First-principles data

Formula, Symmetry, System, Functional, Remark, Result, lab value
monoclinic calcium tantalum vanadium oxide CaTaVO6, "Cm, No. 8", -, r2SCAN, -, volume 13.0 Å³ per atom, -
CaMoO4, P4/nbm, -, HSE06+BSE, -, binding energy of the lowest direct exciton 1.527 eV; energy of the lowest bright exciton 3.498 eV; refractive index at 589 nm with excitons 2.088, "CaMoO4 (powellite, I41/a): refractive index = 1.97 (at 589 nm, anisotropic crystal)"
cubic magnesium platinum silicide MgPtSi, "F-43m, No. 216", -, PBEsol+SOC, without LO-TO splitting, highest zone-center phonon frequency 311 cm⁻¹, -
orthorhombic GaIn4P4As, "Imm2, No. 44", -, r2SCAN+SOC, -, volume 25.1 Å³ per atom, -
monoclinic Cd2Pb2S3Te, "Cm, No. 8", -0.8% [010] uniaxial strain, PET-MAD-S 1.6 (machine-learned potential), -, volume 26.1 Å³ per atom, -
orthorhombic AlGaBN3, "Imm2, No. 44", -, PET-MAD-S 1.6 (machine-learned potential), -, bulk modulus 240 GPa, -
tetragonal dihafnium nitride (Hf2N), "I41/amd, No. 141", -, HSE12s, -, volume 15.6 Å³ per atom, -
tetragonal Rh5Zn intermetallic, "P4/mmm, No. 123", -, HSE06, -, lowest optical phonon at the zone centre (negative if imaginary) 89.10 cm⁻¹, -
tetragonal scandium gallium aluminum nitride ScGa2AlN4, "P-4m2, No. 115", "biaxially strained by -3% in the (110) plane, cell otherwise fixed", r2SCAN, -, mean distance to the nearest neighbour 1.918 Å; shortest distance from N to its first shell of neighbours 1.868 Å; longest distance from N to its first shell of neighbours 2.033 Å, -
MgHg4SeTe4, Imm2, at 4 GPa, r2SCAN, -, lattice constant a 4.497 Å; lattice constant b 4.487 Å; lattice constant c 30.81 Å; density 7.566 g/cm³; mean distance to the nearest neighbour 2.700 Å; shortest distance from Hg to its first shell of neighbours 2.660 Å, -
monoclinic zirconium triselenide (ZrSe3), "P21/m, No. 11", under biaxial strain of +1.5% in the (001) plane, LDA, -, theoretical smallest direct gap 0.717 eV, -
Mn2Sb, P4/nmm, -, PET-OMat-S (machine-learned potential), not the ground state; without LO-TO splitting, highest zone-center phonon frequency 245 cm⁻¹, -